Calculated properties

tetragonal Ti2Nb5 in I4/mmm; r²SCAN; magnetic moment: 0.00 μ_B/atom
tetragonal RhSbO4 in I4_1md; r2SCAN+U; magnetic moment: 0.00 μ_B/atom